First-principles data

| formula | space group | case | theory | remark | result |
|---|---|---|---|---|---|
| clean α-Al2O3(0001) surface | - | ligand transfer O* + Hacnac → O-H* + acnac* (acnac = 4-iminopent-2-en-2-olate), which hands acnac to a top Al atom (originally bonded to 3 O), in-plane supercell area: 1.37 nm2 | transition-state theory on rev-vdW-DF2//r2SCAN+rVV10 | not checked against measurements | log10 of the rate constant (s⁻¹) from the adsorbed state at 150 °C 9.6; log10 of the rate constant (s⁻¹) from the adsorbed state at 250 °C 10.3; log10 of the rate constant (s⁻¹) from the adsorbed state at 350 °C 10.7 |
| dissociation of adsorbed CH3OH to adsorbed CH3 and OH on the Ir(111) surface with CH2CHCH2 preadsorbed at a coverage of 2.9 nm⁻² | - | periodic surface cell of 1.03 square nanometres | RPBE//rev-vdW-DF2 | the program warned about an electronic state; a lower path, on which other bonds change too, may exist; it binds differently on the clean surface | TS energy shift, covered minus clean surface, gas-referenced 0.36 eV |
| a-SiC:H (42 at.% H, Si40C44H60) | - | reaction Si-Si + H2S → Si-SH + H-Si of one molecule with one Si-Si bond, at one 2.39 Å bond picked for a low product, with the attacked Si bonded to 2 C and 2 Si, and the leaving Si to 1 H, 2 C and 1 Si at angles of 98°, 116° and 116° to the bond | transition-state theory on r2SCAN+rVV10 | not checked against measurements; the glass is a bond-switching model; other bonds change too; no tunnelling or back reaction | log10 of the attempt frequency in s⁻¹ at 900 °C, including the zero-point energy factor 13.2 |
| InGaZnO4 (amorphous) | - | O atom (bonded to 1 In, 1 Ga and 2 Zn; 2.88 Å from the defect) at an O vacancy holding one H (charge -1; as H on metal; the missing O was bonded to 3 In and 1 Zn; nearest metals In at 2.1 Å, In at 2.1 Å, In at 2.4 Å, Zn at 2.4 Å and Zn at 3.0 Å) | r²SCAN | such values missed their lab check; a learned potential made the glass; it may ionize in a larger cell; metals trap two of the electrons, and in HSE06 such forms are almost never as stable as charge +1 | ¹⁷O quadrupolar coupling constant C_Q 3.55 MHz; EFG asymmetry parameter η 0.43 |
| zincblende SiGe | - | phosphorus-on-germanium substitution next to an antimony-on-silicon substitution, an ordered alloy, charge +1, spin 1/2, about C3v symmetry, nucleus: Si with 4 Ge at 2.39 to 2.40 Å, 9.64 Å from the atom with the most spin, mean of 3 alike | HSE | rough, as it's sensitive to the k-mesh; the isotropic part lacks core polarization | isotropic hyperfine constant a(²⁹Si) -15.3 MHz; b(²⁹Si) (A∥ = a + 2b) -0.22 MHz |
| Al3Pd2 | P-3m1, #164 | suspended 0.49 nm diameter [2-1-10]-oriented nanowire, 5-atom Al3Pd2 repeat unit | RPBE on rescaled r2SCAN geometries | not checked against measurements; partly reconstructed from the ideal cut | per-atom excess energy E_exc vs. bulk (0 K) 1.152 eV per atom; surface excess energy based on nominal area at 0 K 1.38 J m-2 |
| reaction of adsorbed N2H4 with adsorbed Cl to give adsorbed NH2NH and adsorbed HCl on Mo(110) pre-covered with 5.3 Cl atoms per nm² | - | periodic surface cell of 1.12 square nanometres | harmonic transition-state theory on rev-vdW-DF2 | this method missed its lab check on clean surfaces' barriers; the layer rearranges into a higher form than its reference, and a lower one may exist | log10 of the forward rate constant in s⁻¹ at 200 °C, per site at unit coverages 0.0; log10 of the forward rate constant in s⁻¹ at 300 °C, per site at unit coverages 2.5; log10 of the forward rate constant in s⁻¹ at 400 °C, per site at unit coverages 4.2 |
| NbSi2 | P6222 | P trapped at a vacancy of Si, P next to 5 Nb and 7 Si, including the vacancy's formation, P taken from P2 gas, removed Si referred to the pure element | RPBE on rescaled r2SCAN geometries | not checked against measurements | solution energy without ZPE correction -0.70 eV; E_sol incl. r2SCAN ZPE -0.67 eV |
| Tl-substituted ZnO (P63mc, Zn-site dopant fraction 2.78%, dopant concentration 1.2×10²¹ cm⁻³) | - | periodic charge-neutral doping, pristine r2SCAN lattice constants, SOC not included | HSE06 on r2SCAN geometries | not checked against measurements; its carriers are neither clearly free nor bound; the conduction band edge is ill-defined | majority-spin energy shift due to doping of the lowest-lying state of the split conduction band bottom -0.892 eV; majority-spin spectral weight of the lowest CBM sublevel 64 %; 2nd-lowest majority-spin CBM sublevel shift (doped minus undoped) 0.924 eV; spectral weight of the second-lowest level into which the conduction band edge splits, majority spin 34 % |
| wurtzite AlN | P63mc | Ti on Al's site next to Zr on Al's site, charge -1, spin 1/2, about Cs symmetry, nucleus: N with 3 Al at 1.87 to 1.89 Å, 1 Ti at 2.09 Å and 1 Zr at 2.59 Å, 2.59 Å from the atom with the most spin | r2SCAN on HSE06 geometries | the ground state is unsure; in a test radical the isotropic part was over 25% off the all-electron value | isotropic hyperfine parameter A_iso of ¹⁴N 1.18 MHz; ¹⁴N anisotropic hyperfine constant b (A∥ = a + 2b) 1.87 MHz |
| non-crystalline In-Zn oxide of metal composition In:Zn = 2:1 | - | H atom (neighbours In at 1.81 Å (which has 4 O), In at 2.16 Å (5 O); nearest O at 2.44 and 2.71 Å) at an O vacancy holding two H (charge 0; as two H on metals; the missing O was bonded to 4 In; nearest metals In at 2.1 Å, In at 2.3 Å, In at 2.4 Å, In at 2.8 Å and Zn at 3.7 Å) | r²SCAN | such values missed their lab check, which had only other elements; a learned potential made the glass | ²H NMR quadrupolar coupling parameter C_Q 0.055 MHz; EFG asymmetry parameter η 0.19 |
| a-InGaZnO (In:Ga:Zn = 1:3:6) | - | Zn atom (bonded to 4 O; 3.69 Å from the defect) at an O vacancy with one H 2.9 Å away (charge -1; as H on metal; the missing O was bonded to 1 Ga and 3 Zn; the metals nearest to the vacant site are Zn at 1.7 Å, Ga at 1.7 Å, Zn at 1.7 Å, Zn at 2.6 Å and Zn at 2.9 Å) | LAK on r2SCAN geometries | such values missed their lab check; a learned potential made the glass; metals trap two of the electrons, and in HSE06 such forms are almost never as stable as charge +1 | ⁶⁷Zn quadrupole coupling constant (C_Q) -20.6 MHz |